Calculated properties

compound & space group & case & method & remark & result \\
\hline
tetragonal ScHfZn$_{2}$(110) slab & P4/mmm, No. 123 & film 6.9 angstroms in thickness & DFT-HSE06 & - & work function 4.04 eV \\
rock-salt CrN & Fm-3m & Au substituting for Cr, 1 in 16 & DFT-HSE06 & not the ground state; doubtful: the cell isn't fully relaxed & substitution energy 6.88 eV \\
triclinic ZrSiP$_{2}$ & P1, No. 1 & As$_\text{P}$ (next to 1 Si), 1 of 14 replaced & DFT-PBEsol & - & density of states within about 0.4 eV of the Fermi level 0.082 states/eV per atom \\
Pt6Cu5Sb & Immm & - & PET-OMat-S (machine-learned potential) & - & shear modulus (Hill average) 57.73 GPa; Young's modulus (Hill average) 156.6 GPa; Poisson's ratio (Hill average) 0.356; longitudinal speed of sound in a polycrystal 4.103 km/s; transverse speed of sound in a polycrystal 1.939 km/s; elastic Debye temperature 266.3 K \\
rhombohedral Hf$_{3}$CrCo$_{8}$ & R3m, No. 160 & neutral V$_\text{Hf}$ (next to 12 Co, 3 Cr and 1 Hf), relative to the pure elements, supercell of 36 atoms & r2SCAN+rVV10 & doubtful: it includes the strain energy of another functional's geometry & formation energy 4.12 eV \\
Ti4Fe2PdPtSb4 & I-4 & - & BEEF-vdW & doubtful & electron effective mass 0.68 m_e \\
orthorhombic LaYPt$_{2}$ & Amm2, No. 38 & Zr$_\text{La}$, 1 of 6 replaced & GAM & doubtful: it relaxed to a cell whose proportions differ from the given one's by over 8% & density of states within about 0.4 eV of the Fermi level 0.730 states/eV per atom \\
trigonal Cd$_{3}$Zn$_{3}$S$_{4}$Te$_{2}$ & P3m1, No. 156 & neutral V$_\text{Te}$ (site 2 of 2), relative to the pure elements, supercell of 36 atoms & r2SCAN+rVV10 & - & formation energy 3.25 eV \\
rhombohedral ScAl$_{2}$GaO$_{6}$ & R3, No. 146 & - & DFT-PBEsol & - & theoretical band gap 4.66 eV \\
SbTe & P-3m1 & Cd substituting for Sb (site 1 of 3), 1 in 18 & DFT-HSE06 & - & theoretical gap between filled and empty levels 0.000 eV \\
orthorhombic Sr$_{2}$CaAu(010) slab & Pnma, No. 62 & film 20.6 angstroms in thickness & r2SCAN+SOC & doubtful: it includes the strain energy of another functional's geometry & surface energy 0.45 J/m2 \\
monoclinic SnSe$_{3}$ & P2$_{1}$/m, No. 11 & - & DFT-HSE06 & doubtful: it includes the strain energy of another functional's geometry & formation energy -0.09 eV/atom \\